compound, symmetry, system, measured, functional, calculated bandgap energy [eV]
D019 TiCo₃, P6₃/mmc, -, -, DFT (LDA), 0.00
TiSi (titanium monosilicide), Cmmm, "(100) slab, 9.0 Å film", "bulk TiSi (Pnma): band gap = 0 eV (metallic, no gap)", hybrid DFT (HSE06), 0.00
Ge1 Ni2 Zn2, P3̄m1, "(101̄0) slab, 13.6 Å film", -, hybrid DFT (HSE06), 0.00
Cl4 Gd2 S1, C2/c, -, -, hybrid DFT (HSE06), 4.46
Co1 Mo1 Nb1 Ti1, Imm2, "(010) slab, 6.4 Å film", -, DFT (PBEsol), 0.00
Ba1 Mg2 Sn2, P4/nmm, -, -, DFT (PBEsol), 0.00
S1 Te1 W1, P6₃mc, "sheet, 4 layers", -, DFT (PBEsol), 0.00
Ag3 In2 Sn2, C2/m, "(110) slab, 9.0 Å film", -, hybrid DFT (HSE06), 0.00
As2 Rh1 Sc6, P6̄2m, "(101̄0) slab, 6.3 Å film", -, hybrid DFT (HSE06), 0.00
Ag1 Pd2 W1, P4/mmm, -, -, r2SCAN+D3(BJ)-ATM, 0.00
Al1 Ni5, Pmmn, -, -, hybrid DFT (HSE06), 0.00
V3Ag2, I4/mmm, "(110) surface, 4.2 Å film", -, DFT (r2SCAN), 0.00